Simulation summary

Q: What does PBE+D3(BJ) give for Ga2TeSe in R3m?
A: The cell parameter a is 3.938 Å, the lattice parameter c is 24.19 Å, the volumetric mass density is 5.305 g/cc, the ⟨dNN⟩ is 2.517 Å and the Ga–neighbour distance averaged over the 4 closest atoms is 2.551 Å.

Q: What does GGA-PBEsol give for Ga₅AlAs₆ in #146?
A: The cell parameter a is 6.946 Å and the lattice parameter c is 19.82 Å.

Task: estimate the PBE+D3(BJ) result for SnPtS₄ in #10.
Answer: cell parameter a 5.283 Å, b 3.630 Å, lattice parameter c 6.252 Å, volumetric mass density 6.122 g/cc, ⟨dNN⟩ 2.430 Å and β (conventional cell) 90.76 °

Task: estimate the r²SCAN result for ordered In₀.₈Ga₀.₂Sb in #8.
Answer: cell parameter a 7.927 Å, b 22.88 Å, lattice parameter c 4.578 Å, volumetric mass density 5.575 g/cc, ⟨dNN⟩ 2.767 Å and Ga–neighbour distance averaged over the 4 closest atoms 2.692 Å